Simulation summary

A surface Ti atom (bonded to 5 N, and to Cl of the adsorbate; level with the adsorbate-free surface's top heavy atom; one of 4 alike) beside intact adsorbed ZrCl4 on bare, unpassivated (100) TiN (coverage = 0.86/nm2) was studied in r²SCAN+rVV10, where its length of the shortest titanium–nitrogen bond equals 2.06 Å, its longest Ti–N bond equals 2.21 Å and its surface–adsorbate Ti–Cl bond length equals 2.58 Å.